DFT results

Q: What does DFT (r2SCAN) give for a zinc-for-yttrium substitution (Zn$_{\mathrm{Y}}$) in cubic yttria [Ia-3] (Y site with O coordination number 6 and average bond distance 2.28 Å, supercell moment 2 μB for charge +1, 1 μB for charge 0) (remark: the same atoms are lower as another defect; from an extrapolated curve; such values missed their lab check)?
A: The Franck–Condon relaxation energy in charge state +1 after a vertical transition from charge state 0 is 0.58 eV and the S (q = +1, from the q = 0 geometry) is 14.

Q: What does DD-r2SCAN give for a complex of a tantalum-for-hafnium substitution and a nitrogen-for-oxygen substitution (Ta$_{\mathrm{Hf}}$–N$_{\mathrm{O}}$) in m-hafnia (O site with 3 Hf ligands, mean bond length 2.08 Å, net spin moment 1 μB when the charge is +3 and 0 μB when it is +2, metastable geometry at charge +2) (remark: one charge is never the lowest (negative U); the pair isn't bound at some charges; such values missed their lab check)?
A: The Franck–Condon relaxation energy in charge state +3 after a vertical transition from charge state +2 is 1.36 eV, the S (q = +3, from the q = +2 geometry) is 36, the energy of the effective phonon mode at charge +3, 1D configuration coordinate for the +3/+2 transition is 33 meV, the Franck–Condon relaxation energy in charge state +2 after a vertical transition from charge state +3 is 1.33 eV, the S (q = +2, from the q = +3 geometry) is 36 and the energy of the effective phonon mode at charge +2, 1D configuration coordinate for the +3/+2 transition is 32 meV.

Task: estimate the DD-r2SCAN result for Co on Al's site in wurtzite AlN [P63mc] (net spin 5 μB at charge +1 and 4 μB at charge 0) (remark: such values missed their lab check).
Answer: Franck–Condon relaxation energy in charge state +1 after a vertical transition from charge state 0 0.55 eV, S (q = +1, from the q = 0 geometry) 6.3, energy of the effective phonon mode at charge +1, 1D configuration coordinate for the +1/0 transition 77 meV, Franck–Condon relaxation energy in charge state 0 after a vertical transition from charge state +1 0.57 eV, S (q = 0, from the q = +1 geometry) 6.5 and energy of the effective phonon mode at charge 0, 1D configuration coordinate for the +1/0 transition 80 meV

Q: What does HISS give for a complex of a nitrogen interstitial and an arsenic-for-nitrogen substitution (N$_{\mathrm{i}}$–As$_{\mathrm{N}}$) in wurtzite gallium(III) nitride (spin magnetic moments of 0 and 1 μB in charge states +3 and +2, respectively) (remark: it has rearranged away from the named sites; one charge is never the lowest (negative U); such values missed their lab check)?
A: The Franck–Condon relaxation energy in charge state +3 after a vertical transition from charge state +2 is 1.92 eV.

Task: estimate the DFT (r2SCAN) result for C on Si's site next to a vacancy of O in α-quartz SiO2 [P3221] (net spin 1 μB at charge +1 and 0 μB at charge 0, in a metastable form at charge +1) (remark: one charge is never the lowest (negative U); from an extrapolated curve; such values missed their lab check).
Answer: Franck–Condon relaxation energy in charge state +1 after a vertical transition from charge state 0 2.99 eV

Q: What does DFT (r2SCAN) give for Sc on Hf's site next to interstitial H in HfZrO4 [Pc] (net spin 0 μB at charge 0 and 1 μB at charge -1) (remark: one charge is never the lowest (negative U); one charge would lose its carrier to a band; such values missed their lab check)?
A: The Franck–Condon relaxation energy in charge state 0 after a vertical transition from charge state -1 is 1.05 eV, the S (q = 0, from the q = -1 geometry) is 20, the energy of the effective phonon mode at charge 0, 1D configuration coordinate for the 0/-1 transition is 46 meV and the energy of the effective phonon mode at charge -1, 1D configuration coordinate for the 0/-1 transition is 37 meV.

Q: What does DD-r2SCAN give for a chromium-for-silicon substitution (Cr$_{\mathrm{Si}}$) in disilicon dinitride oxide [Cmc2$_1$] (spin magnetic moments of 3 and 4 μB in charge states -3 and -4, respectively) (remark: one charge is never the lowest (negative U); the same atoms are lower as another defect; the spin is unsure; an unsure charge correction; such values missed their lab check)?
A: The Franck–Condon relaxation energy in charge state -3 after a vertical transition from charge state -4 is 0.87 eV, the S (q = -3, from the q = -4 geometry) is 15, the energy of the effective phonon mode at charge -3, 1D configuration coordinate for the -3/-4 transition is 47 meV, the Franck–Condon relaxation energy in charge state -4 after a vertical transition from charge state -3 is 0.84 eV, the S (q = -4, from the q = -3 geometry) is 15 and the energy of the effective phonon mode at charge -4, 1D configuration coordinate for the -3/-4 transition is 45 meV.

Q: What does HISS give for a chromium-for-indium substitution (Cr$_{\mathrm{In}}$) in ZB indium(III) phosphide (spin magnetic moments of 2 and 3 μB in charge states +1 and 0, respectively) (remark: may be a broken-symmetry spin state; such values missed their lab check)?
A: The Franck–Condon relaxation energy in charge state +1 after a vertical transition from charge state 0 is 0.17 eV, the S (q = +1, from the q = 0 geometry) is 10, the energy of the effective phonon mode at charge +1, 1D configuration coordinate for the +1/0 transition is 15 meV, the Franck–Condon relaxation energy in charge state 0 after a vertical transition from charge state +1 is 0.19 eV, the S (q = 0, from the q = +1 geometry) is 11 and the energy of the effective phonon mode at charge 0, 1D configuration coordinate for the +1/0 transition is 16 meV.

Q: What does hybrid DFT (HSE06) give for Ir on Ga's site in zinc-blende GaP [F-43m] (net spin 0 μB at charge 0 and 1 μB at charge -1, in a metastable form at charge -1) (remark: the spin is unsure; such values missed their lab check)?
A: The Franck–Condon relaxation energy in charge state 0 after a vertical transition from charge state -1 is 0.16 eV, the S (q = 0, from the q = -1 geometry) is 7.9, the energy of the effective phonon mode at charge 0, 1D configuration coordinate for the 0/-1 transition is 19 meV, the Franck–Condon relaxation energy in charge state -1 after a vertical transition from charge state 0 is 0.16 eV, the S (q = -1, from the q = 0 geometry) is 7.6 and the energy of the effective phonon mode at charge -1, 1D configuration coordinate for the 0/-1 transition is 19 meV.

Q: What does HISS give for a tungsten-for-aluminum substitution (W$_{\mathrm{Al}}$) in alpha-aluminum oxide [R-3c] (spin magnetic moments of 2 and 3 μB in charge states +1 and 0, respectively) (remark: a lower state was found; such values missed their lab check)?
A: The Franck–Condon relaxation energy in charge state +1 after a vertical transition from charge state 0 is 1.16 eV, the S (q = +1, from the q = 0 geometry) is 13, the energy of the effective phonon mode at charge +1, 1D configuration coordinate for the +1/0 transition is 81 meV, the Franck–Condon relaxation energy in charge state 0 after a vertical transition from charge state +1 is 1.22 eV, the S (q = 0, from the q = +1 geometry) is 14 and the energy of the effective phonon mode at charge 0, 1D configuration coordinate for the +1/0 transition is 81 meV.

Task: estimate the DFT (r2SCAN) result for a complex of a hydrogen interstitial and a missing carbon atom (H$_{\mathrm{i}}$–v$_{\mathrm{C}}$) in 4H-silicon carbide (hexagonal C site, spin moment 0 μB in charge state +3 and 1 μB in charge state +2, metastable in charge state +3) (remark: one charge is never the lowest (negative U); such values missed their lab check).
Answer: Franck–Condon relaxation energy in charge state +3 after a vertical transition from charge state +2 0.61 eV and Franck–Condon relaxation energy in charge state +2 after a vertical transition from charge state +3 0.74 eV

Q: What does HISS give for a complex of an oxygen interstitial and substitutional aluminum (O$_{\mathrm{i}}$–Al$_{\mathrm{Si}}$) in diamond cubic silicon (spin magnetic moments of 1 and 0 μB in charge states 0 and -1, respectively) (remark: one charge is never the lowest (negative U); from an extrapolated curve; such values missed their lab check)?
A: The Franck–Condon relaxation energy in charge state 0 after a vertical transition from charge state -1 is 0.25 eV and the S (q = 0, from the q = -1 geometry) is 10.

Q: What does hybrid DFT (HSE06) give for an arsenic-for-oxygen substitution (As$_{\mathrm{O}}$) in bixbyite indium(III) oxide [Ia-3] (spin magnetic moments of 1 and 0 μB in charge states +2 and +1, respectively) (remark: it has rearranged away from the named sites; one charge is never the lowest (negative U); such values missed their lab check)?
A: The Franck–Condon relaxation energy in charge state +2 after a vertical transition from charge state +1 is 0.76 eV, the S (q = +2, from the q = +1 geometry) is 24, the energy of the effective phonon mode at charge +2, 1D configuration coordinate for the +2/+1 transition is 26 meV, the Franck–Condon relaxation energy in charge state +1 after a vertical transition from charge state +2 is 0.81 eV, the S (q = +1, from the q = +2 geometry) is 25 and the energy of the effective phonon mode at charge +1, 1D configuration coordinate for the +2/+1 transition is 27 meV.

Task: estimate the DFT (r2SCAN) result for a silver-for-germanium substitution (Ag$_{\mathrm{Ge}}$) in rutile germania (spin magnetic moments of 2 and 1 μB in charge states -1 and -2, respectively) (remark: such values missed their lab check).
Answer: Franck–Condon relaxation energy in charge state -1 after a vertical transition from charge state -2 0.82 eV, S (q = -1, from the q = -2 geometry) 12, energy of the effective phonon mode at charge -1, 1D configuration coordinate for the -1/-2 transition 58 meV, Franck–Condon relaxation energy in charge state -2 after a vertical transition from charge state -1 0.77 eV, S (q = -2, from the q = -1 geometry) 12 and energy of the effective phonon mode at charge -2, 1D configuration coordinate for the -1/-2 transition 56 meV

Task: estimate the DFT (r2SCAN) result for a complex of a phosphorus-for-silicon substitution and a phosphorus-for-silicon substitution (P$_{\mathrm{Si}}$–P$_{\mathrm{Si}}$) in β-silicon nitride (spin magnetic moments of 0 and 1 μB in charge states +2 and +1, respectively) (remark: one charge is never the lowest (negative U); the pair isn't bound at some charges; such values missed their lab check).
Answer: Franck–Condon relaxation energy in charge state +2 after a vertical transition from charge state +1 1.98 eV, S (q = +2, from the q = +1 geometry) 30, energy of the effective phonon mode at charge +2, 1D configuration coordinate for the +2/+1 transition 61 meV, Franck–Condon relaxation energy in charge state +1 after a vertical transition from charge state +2 1.08 eV, S (q = +1, from the q = +2 geometry) 20 and energy of the effective phonon mode at charge +1, 1D configuration coordinate for the +2/+1 transition 47 meV

Q: What does hybrid DFT (HSE06) give for N on As's site next to a vacancy of As in zinc-blende GaAs [F-43m] (net spin 0 μB at charge +1 and 1 μB at charge 0) (remark: one charge is never the lowest (negative U); such values missed their lab check)?
A: The Franck–Condon relaxation energy in charge state +1 after a vertical transition from charge state 0 is 0.50 eV, the S (q = +1, from the q = 0 geometry) is 35, the energy of the effective phonon mode at charge +1, 1D configuration coordinate for the +1/0 transition is 14 meV, the Franck–Condon relaxation energy in charge state 0 after a vertical transition from charge state +1 is 0.51 eV, the S (q = 0, from the q = +1 geometry) is 35 and the energy of the effective phonon mode at charge 0, 1D configuration coordinate for the +1/0 transition is 14 meV.